formula, space group, system, theory, remark, result
methyl-terminated OSG (SiCOH) with Me/Si ≈ 0.67 (Si27C18O45H54 cell), -, "one Kr atom, at one cell's lowest site, centred 3.12 Å from the nearest atom of the undisturbed glass, closest contact Kr to H 3.15 Å", r²SCAN on r²SCAN+rVV10 geometries, not checked against measurements; the glass is a bond-switching model, "solution energy (from the free gas, negative if bound) -0.07 eV"
cubic NiAl (nickel monoaluminide), "Pm-3m, no. 221", "bound Cl–vacancy pair, with the vacancy on the Ni site,, Cl next to 8 Al and 6 Ni, including the vacancy's formation, Cl taken from HCl with release of H2, removed Ni referred to the pure element", r²SCAN+rVV10 on rescaled r²SCAN geometries, not checked against measurements, solution energy (without zero-point energy) 4.56 eV; solution energy (with zero-point energy from r2SCAN) 4.53 eV
ScAl, Pm-3m, "F trapped at a vacancy of Sc, F next to 2 Al and 3 Sc, including the vacancy's formation, F taken from F2 gas, removed Sc referred to the pure element", PBEsol on rescaled r²SCAN geometries, not checked against measurements, solution energy (without zero-point energy) -1.91 eV; solution energy (with zero-point energy from r2SCAN) -1.90 eV
excess Cs atom in non-crystalline SiO2, -, "charge +1, Fermi level at mid-gap, mean over cells' lowest sites", PBEsol on r²SCAN geometries, not checked against measurements; a learned potential made the glass, solution energy (against bulk Cs) -2.39 eV; solution energy (against a free Cs atom) -3.17 eV
Ti3SiC2, P63/mmc, Cu on C's site, RPBE on r²SCAN geometries, not checked against measurements, solution energy (against bulk Cu and diamond) 4.63 eV
cubic Rh (rhodium metal), "Fm-3m, no. 225", "Cl bound to a monovacancy, Cl next to 12 Rh, including the vacancy's formation, Cl taken from HCl with release of H2", RPBE on rescaled r²SCAN geometries, not checked against measurements, solution energy (without zero-point energy) 3.95 eV; solution energy (with zero-point energy from r2SCAN) 3.93 eV
excess Mo atom in non-crystalline Al2O3, -, "charge +1, Fermi level at mid-gap, mean over cells' lowest sites", HSE06 on r²SCAN geometries, not checked against measurements; a learned potential made the glass; the glass settled further in some cells, solution energy (against a free Mo atom) -1.87 eV
tetragonal CNTi2, "I41/amd, no. 141", "copper incorporated on the titanium sublattice, an ordered alloy", optB86b-vdW on r²SCAN geometries, not checked against measurements, solution energy (against bulk Cu and bulk Ti) 5.42 eV
an extra K atom in fluorosilicate glass (SiOF) with 7% F, -, "charge +1, Fermi level at mid-gap, mean over cells' lowest sites", r2SCAN meta-GGA, not checked against measurements; the glass is a bond-switching model, solution energy (against bulk K) -2.55 eV; solution energy (against a free K atom) -3.40 eV
excess Rh atom in non-crystalline Al2O3, -, "charge +1, Fermi level at mid-gap, mean over cells' lowest sites", PBEsol on r²SCAN geometries, not checked against measurements; a learned potential made the glass; this method may prefer other sites, solution energy (against bulk Rh) 3.03 eV; solution energy (against a free Rh atom) -3.64 eV
extra Rh atom in amorphous fluorosilicate glass (SiOF) with 7% F, -, "charge -1, Fermi level at mid-gap, mean over cells' lowest sites", r²SCAN+rVV10 on r²SCAN geometries, not checked against measurements; the glass is a bond-switching model, solution energy (against bulk Rh) 5.70 eV; solution energy (against a free Rh atom) -0.09 eV
hexagonal Ru (ruthenium), "P63/mmc, no. 194", "boron in an interstitial position, most stable site, B next to 6 Ru, B taken from α-rhombohedral B", PBEsol on rescaled r²SCAN geometries, the same calculation in r2SCAN missed its lab check on heats of solution, solution energy (without zero-point energy) 1.03 eV